{"compound": "InSe (dopant: Cd, doping density: 10^17.55/cm³, growth: 650 °C at anion share 1)", "method": "Our DFT code (r²SCAN)", "log10 hole carrier concentration (cm-3)": 17.41, "log10 of the compensating charge density in e/cm³": 14.86, "μ − μ_sat [eV]": -0.00763}
{"compound": "Be/O co-doped BAs (Be: 10^18 cm⁻³, O: 10^16 cm⁻³, growth temperature: 900 °C, anion share: 1)", "method": "VASP (PBEsol)", "log10 hole carrier concentration (cm-3)": 17.86, "acceptor binding energy [eV]": 0.0454, "μ − μ_sat [eV]": 2.34}